Computed values

La2Cu2Ge3 in Cmcm was studied in DFT (r2SCAN), where its average interband ε₂ between 800 and 2500 nm equals 25.
CaCr2Al10 in P4/nmm was studied in DFT (r2SCAN), where its mean Bader charge on calcium atoms equals 1.33 e, its mean Bader charge on chromium atoms equals -0.69 e and its mean Bader charge on aluminum atoms equals 0.01 e.
NaCo2F5 in Cmcm was studied in r2SCAN+U, where its absolute value of the nuclear quadrupole coupling constant of cobalt equals 78.8 MHz and its max. NQR freq. (Co) equals 16.1 MHz.
NaI in Fm-3m was studied in r2SCAN+rVV10, where its slope of E_g versus pressure equals 174 meV/GPa, its computed dE_g/d ln V equals -3.29 eV, its computed change in the smallest direct energy gap per unit volumetric strain equals -3.29 eV and its bulk modulus B equals 18.9 GPa. When it is measured, the pressure slope of the gap is 143 meV/GPa (NaCl structure, from shift of lowest exciton absorption peak, up to 3 kbar, UV absorption under pressure) and the bulk modulus is 14.91 GPa (rocksalt, 298 K, isothermal, from compiled elastic constants).
Within DFT (r2SCAN), ZrFe4Pt in F-43m is found to have a color coordinate L* of 82, a CIELAB red-green coordinate a* of 1, a CIELAB b* of 6 and a CIE 1976 a,b chroma of 6.
Within DFT (r2SCAN), Nb2P5 in Pnma is found to have an Im ε_inter at ħω = 3 eV of 16 and an Im ε_inter at ħω = 5 eV of 19.
Within DFT (r2SCAN), Zn3GaRhO6 in R3m is found to have a computed band gap of 0.85 eV.
YRhGa4Al in P4/mmm was studied in DFT (r2SCAN), where its color coordinate L* equals 80, its CIELAB red-green coordinate a* equals -3, its CIELAB b* equals 6 and its CIE 1976 a,b chroma equals 7.
Ti2PdN in P63/mmc was studied in DFT (r2SCAN), where its absolute value of the nuclear quadrupole coupling constant of nitrogen equals 0.023 MHz and its max. NQR freq. (N) equals 0.017 MHz.
Within r2SCAN+rVV10, AcPaHfS6 in P-31c is found to have an avg. Bader vol. (Ac) of 25.8 Å^3, an avg. Bader vol. (Pa) of 18.5 Å^3, an avg. Bader vol. (Hf) of 12.3 Å^3 and an avg. Bader vol. (S) of 31.3 Å^3.
Within DFT (r2SCAN), YPd2Au8 in C2/m is found to have a DOS at E_F with SOC of 0.38 per eV per atom.
TaMo6 in R-3 was studied in DFT (r2SCAN), where its avg. Bader vol. (Ta) equals 15.2 Å^3 and its avg. Bader vol. (Mo) equals 16.0 Å^3.
Within r2SCAN+rVV10, RbTl2Cu2Br7 in R32 is found to have an enthalpy of formation of -0.74 eV/atom.
Ba4YNb3O12 in Im-3m was studied in DFT (r2SCAN), where its Im ε_inter at ħω = 3 eV equals 0.15 and its Im ε_inter at ħω = 5 eV equals 3.5.
Within DFT (r2SCAN), CoPd2 in Pnma is found to have a mean Bader charge on cobalt atoms of 0.52 e and a mean Bader charge on palladium atoms of -0.26 e.
Within DFT (r2SCAN), YPd4Au2 in I4/mmm is found to have an ε_1 at 633 nm of -3.8 and an imaginary part of the relative permittivity at 633 nm of 19.
Within DFT (r2SCAN), Ca5Ga2Sn in I4/mcm is found to have a bulk modulus of 34 GPa.
Cu3(PO4)2 in P21/c was studied in r2SCAN shifted to the HSE06 gap, where its n(0) equals 1.87, its ε_inf equals 3.51, its index of refraction at 589 nm equals 1.92, its double refraction at long wavelengths equals 0.187, its birefringence at 589 nm equals 0.222 and its Abbe's number equals 22.
Within DFT (r2SCAN), CaCu3Ge4O12 in Im-3 is found to have an avg. Bader vol. (Ca) of 10.4 Å^3, an avg. Bader vol. (Cu) of 9.1 Å^3, an avg. Bader vol. (Ge) of 6.0 Å^3 and an avg. Bader vol. (O) of 10.5 Å^3.
(C6H10O4N2)Cl2 in P-1 was studied in r2SCAN+rVV10 shifted to the HSE06 gap, where its lowest photon energy with direct absorption coefficient α_dir ≥ 1 μm⁻¹ equals 4.38 eV, its computed onset–gap separation (E_onset − E_gap) equals 0.07 eV, its lowest photon energy with direct absorption coefficient α_dir ≥ 10 μm⁻¹ equals 4.38 eV, its α at 589 nm (direct transitions only) equals 0.00 per μm and its limiting efficiency of a 0.5-micrometre-thick solar cell based on the direct absorption spectrum equals 0.0 %.
Mg5Pt6Ge in Cmmm was studied in DFT (r2SCAN), where its enthalpy of formation equals -0.82 eV/atom.
FrH4I3 in C2/m was studied in r2SCAN+rVV10 shifted to the HSE06 gap, where its computed onset–gap separation (E_onset − E_gap) equals 0.18 eV, its lowest photon energy with direct absorption coefficient α_dir ≥ 10 μm⁻¹ equals 2.63 eV, its α at 589 nm (direct transitions only) equals 0.00 per μm and its limiting efficiency of a 0.5-micrometre-thick solar cell based on the direct absorption spectrum equals 9.5 %.
Ti4Sn2BN in P-3m1 was studied in DFT (r2SCAN), where its avg. Bader vol. (Ti) equals 10.2 Å^3, its avg. Bader vol. (Sn) equals 26.5 Å^3, its avg. Bader vol. (B) equals 15.1 Å^3 and its avg. Bader vol. (N) equals 12.4 Å^3.
LaPd3Ga9 in C2/m was studied in DFT (r2SCAN), where its number of electrons in occupied 4s states per Ga atom equals 1.1, its occupied Ga 4s band center relative to the Fermi level equals -6.50 eV, its number of electrons in occupied 4p states per Ga atom equals 2.0 and its occupied Ga 4p band center relative to the Fermi level equals -4.19 eV.
Sr4Pt3Zn in Pmm2 was studied in DFT (r2SCAN), where its DOS at the Fermi level equals 0.42 per eV per atom.
C22H24O6S2 in P-1 was studied in r2SCAN + SOC, where its valence-band spin splitting equals 0.00 meV, its α (VB spin splitting) equals 0.00 eV Å, its conduction-band spin splitting equals 0.00 meV and its spin-splitting strength α in the conduction band equals 0.00 eV Å.
YAgP2S6 in P-31c was studied in r2SCAN+rVV10, where its electron effective mass in the ab plane equals 0.97 m_0 and its electron effective mass along the c axis equals 21 m_0.
Pd4AgAu5 in P4/mmm was studied in DFT (r2SCAN), where its color coordinate L* equals 82, its CIELAB red-green coordinate a* equals 1, its CIELAB b* equals 7 and its CIE 1976 a,b chroma equals 7.
Within DFT (r2SCAN), TiTa2Sn in Cmcm is found to have a ħω_p of 2.48 eV, a v_F,rms of 2.21 ×10⁵ m/s, a resistivity–mean free path product (ρλ) of 19.3 ×10⁻¹⁶ Ω m², an ω_p,min of 1.84 eV, a ħω_p (max) of 3.00 eV and a ρλ product along the best axis of 13.8 ×10⁻¹⁶ Ω m².
Within r2SCAN+U+rVV10, CuPdF5 in P1 is found to have a number of electrons in occupied 3d states per Cu atom of 9.1, a Cu 3d-band center vs. VBM (occupied states) of -3.56 eV, a number of electrons in occupied 4d states per Pd atom of 7.9, a Pd 4d-band center vs. VBM (occupied states) of -2.52 eV, a number of electrons in occupied 2p states per F atom of 5.6 and a F 2p-band center vs. VBM (occupied states) of -3.59 eV.
Within DFT (r2SCAN), Ca2Mg6Ge3 in P-62m is found to have a volume per atom of 23.6 Å3/atom.
Within DFT (r2SCAN), SrAu3Sn3 in Pmmn is found to have a DOS at E_F with SOC of 0.33 per eV per atom.